Task: estimate the AFQMC on cohesion (with the RPA's size correction) result for SrCu2S2 (I41/amd).
Answer: auxiliary-field QMC cohesive energy E$_{coh}$ 4.11 eV/atom and fraction of the cohesive energy due to electron correlation 40 %